DFT results

monoclinic ordered InP₀.₇₅As₀.₂₅ in Cm
functional: r2SCAN
minimum nearest-neighbour distance: 2.552 Å

Hg2ZnTe3 in Imm2
functional: Stillinger-Weber (force field)
bulk modulus: 45 GPa

monoclinic CoIrPt₄Ni₂Si₈ in Cm
functional: PBE
mean separation ⟨d⟩ between iridium and its 10 closest neighbors: 2.640 Å
mean separation ⟨d⟩ between cobalt and its 10 closest neighbors: 2.587 Å

WC-type VN in P-6m2, C substituting for N, 5.56% C
functional: PBE
remark: doubtful
density of electronic states g(E) within roughly 0.4 eV on either side of the Fermi level: 0.271 states/eV per atom

monoclinic CoIrCl₆ in C2
functional: LDA
computed minimum direct band gap: 0.792 eV

rhombohedral ScGaO₃ in R32
functional: revPBE
average electron effective mass: 0.42 mₑ

cubic MnFeCoSi in F4̄3m, neutral manganese vacancy, 32-atom supercell
functional: LDA
average displacement of first-nearest-neighbor atoms away from the defect site: -0.080 Å
largest displacement magnitude among host-lattice atoms: 0.092 Å

face-centered cubic Pt, (001) surface plane, 5.9 Å thin film
functional: PBEsol
γ_surf: 2.25 J/m²
measured: Pt (Fm-3m): mean surface energy = 2.28 J/m² (polycrystal)

monoclinic CuAlSiSe₄ in C2, magnesium-on-copper substitution, 1 of 6 replaced
functional: PBE
substitutional energy: -1.86 eV

orthorhombic RhCoAs in Pnma, (010) surface plane, 3.8 Å thin film
functional: SevenNet-0 (machine-learned potential)
γ_surf: 1.52 J/m²

trigonal Cd₅HgSTe₅ in P3m1, antimony-on-tellurium substitution (site 5 of 5), 1 of 15 replaced
functional: HSE03
remark: doubtful: the k-mesh, or the interpolation on it, may be too coarse
net spin magnetisation per cell: 0.000 μ_B
maximum site-projected spin moment: 0.000 μ_B

orthorhombic TaNbAsP in Imm2
functional: PBEsol
density of electronic states g(E) within roughly 0.2 eV on either side of the Fermi level: 0.162 states/eV per atom
G_Hill: 110.2 GPa
Young's modulus E in the Hill approximation: 278.5 GPa

rhombohedral InAlAsSb in R3m, neutral aluminum antisite on the antimony site, 28-atom supercell
functional: PBE
net spin magnetisation per cell: 0.000 μ_B
maximum site-projected spin moment: 0.000 μ_B

rhombohedral GaAlO₃ in R3̄, (0001) surface plane, 8.9 Å thin film
functional: MACE-MPA-0+D3(BJ) (machine-learned potential)
γ_surf: 1.42 J/m²

orthorhombic TaTi₃Si₄ in Pmmm
functional: PBE
formation energy: -0.44 eV atom⁻¹

thortveitite-type Cd₂As₂O₇, (110) surface plane, 16.4 Å thin film
functional: LAK
valence band maximum below the vacuum level: 7.64 eV

monoclinic HfZrNbS₆ in Cm, two-dimensional crystal, 2-layer stack
functional: PBE+D3(BJ)
average nearest-neighbor distance: 2.503 Å
thickness d from the bottommost to the topmost atom: 8.767 Å
mean layer spacing: 5.746 Å

SnGeSi14 in Cm
functional: PET-OMat-S (machine-learned potential)
G_Hill: 54.42 GPa
Young's modulus E in the Hill approximation: 133.0 GPa
ω_max(Γ) of the simulation cell: 495.2 cm^-1
mixing enthalpy with respect to C2/m GeSi₇ and C2/m SnSi₇: 2.565 meV atom⁻¹
VRH Poisson's ratio: 0.222
calculated Vickers hardness (empirical relation): 8.218 GPa

rhombohedral MgZnGe₂O₆ in R3
functional: SevenNet-0 (machine-learned potential)
formation energy: -1.88 eV atom⁻¹

orthorhombic WTe₂ in Pmn2₁, two-dimensional crystal, 2-layer stack
functional: PBE+D3(BJ)
cleaving energy: 0.59 J/m²

orthorhombic PAsO₄ in Pnma, two-dimensional crystal, 1-layer
functional: GLLB-SC
computed minimum direct band gap: 7.962 eV

MoC, (11-20) film, about 7 Å thick
functional: PBE
unit-cell parameter a: 2.824 Å
cell length b: 5.046 Å
average nearest-neighbor distance: 2.115 Å
thickness d from the bottommost to the topmost atom: 5.641 Å

stishovite (SiO₂) in P4₂/mnm, phosphorus-on-oxygen substitution, -3.6% biaxial strain in the (001) plane, 1/16 doping
functional: PBE
unit-cell parameter a: 4.081 Å
lattice constant c: 2.915 Å
⟨dNN⟩ (dopant site, 3-fold coordination): 2.082 Å
per-atom volume change ΔV/V0: 6.046 %

SnGeSi4 in Imm2
functional: WC
remark: doubtful: the gap is so narrow that the bands may be crossed or inverted
computed band-gap energy: 0.11 eV

trigonal ordered In₀.₅Ga₀.₅S in P3̄m1, two-dimensional crystal, 3-layer stack
functional: PET-OMAD-S+D3(BJ) (machine-learned potential)
cleaving energy: 0.46 J/m²

orthorhombic MgCuAl₂ in Cmcm, (010) surface plane, 4.6 Å thin film
functional: PBEsol
γ_surf: 1.16 J/m²

cubic LiMgPtSn in F4̄3m
functional: PBEsol
density of electronic states g(E) within roughly 0.2 eV on either side of the Fermi level: 0.268 states/eV per atom
mean magnitude of the group velocity on the Fermi surface: 9.720 10⁵ m/s

tetragonal CoCu₂ in I4/mmm
functional: EAM (force field)
remark: without LO-TO splitting
top zone-centre optical mode: 250 cm^-1

tetragonal CuSe in P4/nmm, two-dimensional crystal, 3-layer stack
functional: rev-vdW-DF2
density of electronic states g(E) within roughly 0.2 eV on either side of the Fermi level: 0.721 states/eV per atom

orthorhombic MnCo₂Ni in Pmm2, (110) surface plane, 6.1 Å thin film
functional: r2SCAN+rVV10
density of electronic states g(E) within roughly 0.2 eV on either side of the Fermi level: 0.816 states/eV per atom
electron spin polarization in an energy window around EF: -66.74 %
maximum site-projected spin moment: 3.790 μ_B

trigonal Ga₃P₂As in P3m1, (112̄0) surface plane, 3.9 Å thin film
functional: LDA
valence band maximum below the vacuum level: 5.60 eV

hexagonal NbWSe₄ in P6̄m2, neutral tungsten vacancy, 24-site supercell, all Δμ = 0 relative to the elemental phases
functional: LDA
remark: doubtful: it includes the strain energy of another functional's geometry
formation energy E_f: 4.42 eV